Simulation summary

Crystal	Symmetry	Case	Functional	Remark	Result
A15 Mo₃Ge	-	W at the Mo position (WMo), x_W = 8.33%	r2SCAN	-	lattice constant a 4.936 Å; mean dopant–neighbour distance over the 14 closest atoms 2.866 Å; change in average atomic volume 0.078 %
YPd₅Al₂(100) slab	I4/mmm	8.2 Å thin film	r2SCAN	doubtful	mean density of states in a window of roughly ±0.2 eV centred on EF 0.382 states/eV per atom
Bi₃TeS₂	P3̄m1	Se at the S position (SeS) (6-fold site), 1 out of 12	r2SCAN+rVV10	-	substitutional energy 0.2 eV
MnP-type tungsten phosphide	Pnma	-	AM05	-	mean density of states in a window of roughly ±0.4 eV centred on EF 0.469 states/eV per atom
InPS3Se	P1	Cl substituting for S (site 2 of 3), 1 in 18	r2SCAN	-	cell spin magnetic moment 1 μ_B; largest single-site spin moment (m_max) 0.247 μ_B
fluorite-type PtIn₂	-	-	LDA	-	mean density of states in a window of roughly ±0.4 eV centred on EF 0.369 states/eV per atom
layered perovskite Sr₂MoO₄	I4/mmm	-	PBEsol	-	mean density of states in a window of roughly ±0.4 eV centred on EF 0.361 states/eV per atom
HfZrIn₂N₄	Imma	-	r2SCAN	-	mass per unit volume 9.377 g/cm3; mean distance to the closest neighbouring atom 2.279 Å; lattice constant a 4.555 Å; b lattice parameter 4.555 Å; c 18.96 Å; avg. distance from Hf to its 6 NNs 2.300 Å
CaAl2O4	P21/m	Na substituting for Al (site 1 of 2), 1 in 8	rev-vdW-DF2	-	cell spin magnetic moment 2 μ_B; largest single-site spin moment (m_max) 0.403 μ_B
Sc2ZrNi4Si4	Immm	Pb substituting for Si (6-fold site), 1 in 16	PET-MAD-S 1.6 (machine-learned potential)	-	substitutional energy 2.5 eV
Nb2VW	Fm-3m	(110) surface, 9.0 Å film	r2SCAN	-	mean density of states in a window of roughly ±0.2 eV centred on EF 1.112 states/eV per atom
chalcopyrite CuGaTe2	I-42d	Se substituting for Cu, 1 in 16	N12	doubtful: it includes the strain energy of another functional's geometry	substitutional energy 1.9 eV
La3Ru2Cu4	C2/m	(110) surface, 7.8 Å film	r2SCAN	-	vacuum work function 3.1 eV
lithium oxide(010) slab	Pnma	7.7 Å thin film	HSE06	-	electron affinity (EA) 0.9 eV
Sc2Fe3Al	P63/mmc	-	r2SCAN	doubtful	lowest Γ-point phonon frequency excluding acoustic modes (imaginary reported as negative) 115.5 cm^-1
wolframite-type gallium tantalate	-	Pd at the Ta position (PdTa), 1 out of 4	r2SCAN+D3(BJ)	-	substitutional energy 11.0 eV